the aqueous cleavage of the Si-N bond of SiF3-N(SiH3)2 (a cluster model of silicon nitride) by HF, 4 further explicit waters, etchant at 1 mol/L, an alternative to the lowest path found, associative path
functional: ωB97M-V/SMD//B3LYP-D4
remark: this method missed its lab check; ωB97M-V's Si-N barriers are far below those from measured etch rates
Gibbs energy barrier at 25 °C (largest rise from the reactants or any minimum reached first): 35.4 kJ/mol

HfSiO4 (hafnium silicate) [I41/amd], substitutional Cu on the Hf site
functional: HSE06
remark: this method missed its lab check
highest stable charge: 1 e
lowest stable charge: -3 e

cubic Y2O3 [Ia-3], N on O's site next to Si on Y's site, charge +3, spin 1/2, on the Y site with 6 O at a mean 2.28 Å, about C1 symmetry
functional: HSE06
net spin on all the N atoms: 0.74 electrons
net spin on all the O atoms: 0.26 electrons
net spin on all the Si atoms: 0.00 electrons
net spin on all the Y atoms: 0.00 electrons

amorphous In-Zn oxide (In:Zn = 1:2), Zn atom (bonded to 4 O; 2.76 Å from the defect) at an O vacancy (charge +2; the missing O was bonded to 4 Zn; nearest metals Zn at 2.0 Å, Zn at 2.4 Å, Zn at 2.8 Å, Zn at 2.8 Å and Zn at 3.1 Å)
functional: LAK on r²SCAN geometries
remark: such values missed their lab check; a learned potential made the glass; includes a lasting rearrangement of the glass
quadrupole coupling C_Q of ⁶⁷Zn: 25.3 MHz

BN (boron nitride) [F-43m], substitutional C on the B site paired with substitutional C on the B site, global-minimum configuration found for each charge state
functional: r2SCAN
remark: not checked against measurements
transition level above valence band (+1/0): 3.51 eV
pressure coefficient of the transition level's height above the valence band (+1/0): 16 meV/GPa
pressure coefficient of the transition level's depth below the conduction band (+1/0): -13 meV/GPa

clean Al(111), ordered monolayer of the amine C10H6F17N (R-NH2 → RNH2*, R = 1H,1H,2H,2H-perfluorodecyl), molecular coverage 2.9 nm⁻², 1 per periodic cell
functional: rev-vdW-DF2
remark: this kind of calculation missed its lab check; such tilts were far too large
tilt of the tails from the surface normal: 49 degrees

fluorosilicate glass (SiOF) with 7% F (modelled as Si36F8O68), reaction Si-O + H2S → Si-SH + H-O of one molecule with one Si-O bond, at one 1.62 Å bond picked for a low transition state, with the attacked Si bonded to 1 F and 3 O, and the leaving O to 2 Si at an angle of 122° to the bond
functional: PBE0-D3(BJ) on r²SCAN+rVV10 geometries
remark: barely checked against measurements; the glass is a bond-switching model; probably about 0.2 eV too low, to judge by coupled cluster on molecules
transition-state energy (relative to the free gas and the empty glass): 1.33 eV
activation barrier (from the molecule's lowest state beside the bond): 1.38 eV

monoclinic (P21/c) ZrO2 with Y on 3.12% of the cation sites and H on 1.56% of the anion sites, stress-free, one quasi-random Zr31YO63H cell
functional: r²SCAN+rVV10
effective coordination number of H: 2.9
mean bond length of H: 2.140 Å